DFT results

Calculations on the 24 Ga atoms in InGaZnO4 quenched into the amorphous state at 3 K ps⁻¹ (undefected host, quenched structure no. 1) with r2SCAN (remark: not checked against measurements; a learned potential made the glass) yield a standard deviation of the initial-state Ga 1s core-level shift across atoms of 0.16 eV, a most negative initial-state Ga 1s XPS chemical shift from the mean binding energy of -0.33 eV and a max. initial-state Ga 1s BE shift (vs. the mean of these Ga atoms) of 0.32 eV.
Calculations on the 16 Ga atoms in amorphous oxide with a metal composition of In:Ga:Zn = 4:2:3 (undefected host, quenched structure no. 1) with r2SCAN (remark: not checked against measurements; a learned potential made the glass) yield a standard deviation of the initial-state Ga 1s core-level shift across atoms of 0.18 eV, a most negative initial-state Ga 1s XPS chemical shift from the mean binding energy of -0.34 eV and a max. initial-state Ga 1s BE shift (vs. the mean of these Ga atoms) of 0.27 eV.